| Formula | System | Theory | Lowest ω_opt(Γ) (< 0 if imaginary) [1/cm] |
|---|---|---|---|
| 2H-TaSe2 | uniaxial [1-100] strain of +1.6%, laterally clamped | HSE06+D3(BJ) | 20.96 |